[r2SCAN] Ca-Ga-Al compound CaGa₂Al₂ [No. 139]: Bader volume averaged over Ca sites = 14.6 Å3, Bader volume averaged over Ga sites = 29.3 Å3, Bader volume averaged over Al sites = 12.6 Å3
[r2SCAN] Pt-In-Ga compound PtInGa₂ [No. 63]: theoretical bandgap = 0.0 eV
[r2SCAN] Hf2CS MAX phase [P63/mmc]: worst-axis ρ_0λ = 45.3 ×10⁻¹⁶ Ω m²
[r2SCAN] Sc-Hf-Cu compound ScHfCu₄ [No. 216]: Im ε_inter at ħω = 0.5 eV = 64, Im ε_inter at ħω = 0.75 eV = 51, Im ε_inter at ħω = 1 eV = 31, Im ε_inter at ħω = 1.25 eV = 25, Im ε_inter at ħω = 1.5 eV = 20, Im ε_inter at ħω = 2 eV = 16
[r2SCAN+rVV10] C₁₁H₇N₅ [No. 9]: second-order elastic constant C44 = 1.8 GPa, second-order elastic constant C55 = 2.1 GPa, second-order elastic constant C66 = 4.8 GPa, second-order elastic constant C15 = 1.0 GPa, second-order elastic constant C25 = 1.1 GPa, second-order elastic constant C35 = 0.2 GPa
[r2SCAN] Sc6Co2Ge [Immm]: Im ε_inter at ħω = 0.5 eV = 49, Im ε_inter at ħω = 0.75 eV = 45, Im ε_inter at ħω = 1 eV = 37, Im ε_inter at ħω = 1.25 eV = 29, Im ε_inter at ħω = 1.5 eV = 27, Im ε_inter at ħω = 2 eV = 21
[r2SCAN+U shifted to the HSE06 gap] manganese indium oxide (MnIn₂O₅) [No. 62]: theoretical absorption edge offset above E_g = 0.06 eV, threshold energy for direct absorption of 10 per micrometer = 2.85 eV, 589 nm absorption coefficient due to k-conserving transitions = 0.00 per μm, theoretical maximum power conversion efficiency of a 0.5 μm thick solar cell from direct absorption = 9.0 %
[r2SCAN] barium platinum copper antimonide (Ba₂PtCu₃Sb₄) [No. 115]: worst-axis ρ_0λ = 46.2 ×10⁻¹⁶ Ω m²
[r2SCAN] Ba-Pd-Zn-Ga compound BaPdZn₂Ga [No. 123]: absolute value of eQV_zz/h at the palladium nucleus = 14.5 MHz, highest pure quadrupole resonance frequency of palladium = 4.36 MHz, main component V_zz of the EFG tensor at Zn = -12.1 ×10²¹ V/m², zinc electric field gradient (EFG) asymmetry parameter = 0.06, absolute value of eQV_zz/h at the zinc nucleus = 35.6 MHz, highest pure quadrupole resonance frequency of zinc = 10.7 MHz
[r2SCAN + SOC] potassium indium selenide (KInSe₂) [No. 15]: valence-band spin splitting = 0.00 meV, valence-band linear Rashba/Dresselhaus spin-splitting coefficient = 0.00 eV Å, spin-splitting energy ΔE (CB) = 0.00 meV, conduction band spin splitting parameter α_c = 0.00 eV Å
[r2SCAN] Tm-Mg-In compound TmMgIn [No. 189]: Bader volume averaged over Tm sites = 19.6 Å3, Bader volume averaged over Mg sites = 8.0 Å3, Bader volume averaged over In sites = 45.8 Å3
[r2SCAN] nickel iridium germanide (Ni₁₄IrGe) [No. 38]: atomic volume = 11 Å^3/atom
[r2SCAN] Ba-Mg-In compound BaMg₄In₂ [No. 166]: shear modulus = 17.9 GPa, elastic modulus (E) = 45.9 GPa, Poisson coefficient = 0.28, crystal density = 3.91 g/cm3, bulk modulus of elasticity = 34.5 GPa, A^U = 2.8
[r2SCAN+rVV10 shifted to the HSE06 gap] Tb3AcS6 [P21/m]: refractive index in the long-wavelength limit = 2.46, high-frequency relative permittivity = 6.06, RI at 589 nm = 2.61, long-wavelength birefringence = 0.029, birefringence value (Δn) at λ = 589 nm = 0.032, threshold energy for direct absorption of 1 per micrometer = 2.73 eV
[r2SCAN+rVV10] strontium tin antimonide (Sr₅Sn₂Sb₆) [No. 55], 121Sb Mössbauer spectrum: average Mössbauer isomer shift (IS) referenced to InSb = 0.17 mm/s
[r2SCAN+rVV10] cesium lanthanum actinium telluride (Cs₃LaAc₂Te₆) [No. 12]: E_hull = 1 meV per atom, atomization energy per atom = 4.21 eV atom⁻¹, crystal density = 5.44 g/cm3, formation energy E_f calculated with spin–orbit coupling (SOC) = -1.766 eV atom⁻¹